{"formula": "RuNiSi4 (ruthenium nickel silicide)", "sg": "P4/mmm", "xc": "DFT-PBEsol", "lowest zone-center optical phonon frequency (negative if imaginary) [cm⁻¹]": 131.6}